SrCaMg2Zn2Ge4 (C222) was studied in HSE06, where its calculated electronic band gap equals 0.00 eV.
A (311) film of AuAl2 (about 13 Å thick) was studied in HSE06, where its workfunction equals 4.65 eV.
Within optB88-vdW, the Bi₂Se₂Te(100) surface (Immm) (slab thickness = 10.6 Å) (remark: doubtful: it includes the strain energy of another functional's geometry) is found to have a surface energy per unit area of 0.48 J/m2.
Within HSE06, Se substituting for Te (site 2 of 2) in PdTe2 (Pnma) (1 in 16) (remark: doubtful: it includes the strain energy of another functional's geometry) is found to have a substitution energy E_sub of 0.30 eV.
Within r2SCAN+rVV10, the MgLu₂TiO₆(010) surface (P2₁/c) (slab thickness = 5.5 Å) is found to have an electron affinity χ of 2.43 eV.
Within SG4, the omega-phase titanium(101̄1) surface (slab thickness = 6.8 Å) (remark: doubtful: it includes the strain energy of another functional's geometry) is found to have a surface energy per unit area of 2.26 J/m2. When Ti (P63/mmc) is measured, the mean surface energy is 1.7 J/m².
Mn substituting for Lu in M-type LuTaO4 (C2/c) (1 in 4) was studied in r2SCAN, where its net spin magnetisation per cell equals 4 μ_B and its max. atomic spin moment ms equals 3.473 μ_B.
the half-Heusler LiGaSi(110) surface (slab thickness = 16.4 Å) was studied in PBEsol, where its surface energy per unit area equals 0.90 J/m2.